{"formula": "tetragonal zircon BiVO4", "sg": "I41/amd", "case": "Zr substituting for Bi, 1 in 6", "xc": "PBEsol+U", "net spin moment of the cell [μB]": 1.001, "largest spin moment on one atom [μB]": 0.439}
{"formula": "rhombohedral Sc7CBr12", "sg": "R3, rhombohedral", "xc": "rev-vdW-DF2", "density of states within about 0.4 eV of the Fermi level [states/eV per atom]": 0.411}
{"formula": "rhombohedral Y3La5S8", "sg": "R-3m, rhombohedral", "xc": "GGA-PBEsol", "calculated widest gap near the Fermi level [eV]": 1.053, "calculated gap between filled and empty levels [eV]": 0.000}
{"formula": "(110)-oriented cubic AlCoIrMg surface", "sg": "F-43m, cubic", "case": "film 4.2 angstroms in thickness", "xc": "HSE06", "work function [eV]": 3.83}
{"formula": "tetragonal Au2CoFe5N2", "sg": "I4/mmm, tetragonal", "xc": "PBEsol+DMFT", "largest lasting moment of a d shell in the paramagnet [μB]": 1.996, "largest instantaneous moment of a d shell [μB]": 2.465, "mass enhancement of the quasiparticles": 4.373}
{"formula": "trigonal VMo2Se2Te4", "sg": "P3m1, trigonal", "case": "neutral Se-on-Te antisite (Se_Te) (site 1 of 4), simulation box of 36 atoms", "xc": "rMS-RPBEl", "calculated gap between filled and empty levels [eV]": 0.000}
{"formula": "orthorhombic RhMnSi", "sg": "Pnma, orthorhombic", "xc": "r²SCAN", "lattice constant a [Å]": 6.088, "lattice constant b [Å]": 3.821, "lattice constant c [Å]": 7.176}
{"formula": "tetragonal AlGaSc2N4", "sg": "I-4, tetragonal", "xc": "r²SCAN", "lattice constant a [Å]": 4.691, "lattice constant c [Å]": 9.151}
{"formula": "rock-salt indium monophosphide", "sg": "Fm-3m, cubic", "xc": "LDA", "density of states within about 0.4 eV of the Fermi level [states/eV per atom]": 0.539}
{"formula": "(110)-oriented cubic GaPtGe surface", "sg": "F-43m, cubic", "case": "film 4.2 angstroms in thickness", "xc": "GGA-PBEsol", "surface energy [J/m²]": 1.09}
{"formula": "orthorhombic B5P2AsSb2", "sg": "Imm2, orthorhombic", "xc": "optB86b-vdW", "hole mass (harmonic mean over directions) [m_e]": 0.244}
{"formula": "tetragonal CdTe (cadmium(II) telluride)", "sg": "P4_2/mnm, tetragonal", "case": "(101) surface plane, film 11.9 angstroms in thickness", "xc": "MGGAC", "ionization energy [eV]": 6.06, "experimental value": "CdTe (F-43m): ionisation energy = 5.8 eV"}
{"formula": "tetragonal PtBaK2O4", "sg": "I-4m2, tetragonal", "case": "substitutional Bi impurity at the Pt site (BiPt), sublattice concentration 1/4", "xc": "LAK", "density of states within about 0.4 eV of the Fermi level [states/eV per atom]": 0.791}
{"formula": "trigonal Bi2Na2K3Rb", "sg": "P3m1, trigonal", "case": "neutral missing K atom (VK) (next to 4 Bi, 1 K, 3 Na and 3 Rb), relative to the pure elements, supercell of 32 atoms", "xc": "r²SCAN", "formation energy [eV]": 1.23}
{"formula": "Y2Ni2Cu3", "sg": "C2/m", "xc": "r²SCAN", "shortest distance between two atoms [Å]": 2.464}
{"formula": "orthorhombic Sc4As3S", "sg": "Cmmm, orthorhombic", "case": "neutral interstitial As (As_i), relative to the pure elements, supercell of 32 atoms", "xc": "GGA-PBEsol", "formation energy [eV]": 3.92}